HSEsol gives SnSb6Te10 (R-3m, rhombohedral) a theoretical minimum direct band gap of 0.391 eV.